DFT results

We ran r²SCAN+rVV10 on monoclinic K₂SbScTe₄ (P2/m) and found that its effective mass of electrons is 0.42 m₀.
We ran r²SCAN+rVV10 on monoclinic HgNO₂ (mercurous nitrite) (P2₁/c) and found that its effective mass of electrons is 2.30 m₀.
When monoclinic CrF₈Sc₂ (C2/m) is calculated with r²SCAN+U, the effective mass of electrons is 2.60 m₀.
When triclinic C₉H₈ClNO₃ (P1̄) is calculated with r²SCAN+rVV10, the effective mass of electrons is 5.70 m₀.